Calculated properties

Calculations on Sn2ZrHfS8 (space group C2/m) with optB88-vdW (remark: doubtful: it includes the strain energy of another functional's geometry) yield an energy of mixing ΔE_mix (reference states: ZrSnS4 and HfSnS4, both in space group Imma) of 0.031 meV per atom.

Calculations on Os2Sb2TeS (space group P-1) with HSE06 yield a formation energy per atom of -0.27 eV per atom.